GW (G0W0 from r2SCAN) run on Cd₃TeS₂ in Fdd2 finished: calculated bandgap energy = 1.86 eV
DFT-r2SCAN run on Sr3OTe2 in C2/c finished: theoretical density = 4.60 g/cc, energy relative to competing phases = 45 meV atom⁻¹, energy of cohesion = 4.44 eV per atom
r2SCAN+rVV10 run on FeSbS in P21/c finished: magnetization M = 0.00 Bohr magnetons per atom
PBEsol+DMFT at 600 K run on Dy2Mo2O7 in Fd-3m (remark: 4f levels left out) finished: relative DMFT spectral weight of the magnetic ions at the poorer gap edge (taken as 0 for no gap or a gap set by a wide band) = 0.00 %
DFT-r2SCAN run on ScCoNiSn in F4̄3m, (110) face finished: E_vac − E_F = 4.05 eV
r2SCAN+U+rVV10 run on Ba₂FeO₃Br in P4/nmm finished: theoretical density = 5.85 g/cc, energy relative to competing phases = -5 meV atom⁻¹
r2SCAN+rVV10 run on NaCaP in F4̄3m finished: theoretical density = 2.04 g/cc, energy relative to competing phases = -42 meV atom⁻¹, energy of cohesion = 3.29 eV per atom
DD-r2SCANH run on PrYO₃ in Pnma (remark: 4f levels left out) finished: calculated bandgap energy = 7.32 eV
r2SCAN+rVV10 run on RaSrNI in R3̄m finished: bulk elastic modulus = 42 GPa
PBEsol+DMFT at 600 K, paramagnetic run on CaMo₂O₄ in Fd3̄m finished: largest single-axis instantaneous local moment from dynamical mean-field theory = 2.89 Bohr magnetons, largest screened local moment along one axis from paramagnetic DMFT = 2.71 Bohr magnetons, PM-phase electronic gap within DMFT = 1.48 eV
r2SCAN+rVV10 run on SiP₂O₇ in P6₃/m finished: G = 75 GPa, E-modulus = 178 GPa
DFT-r2SCAN run on Ba8Mn8O21 in Pm finished: heat of formation = -2.60 eV per atom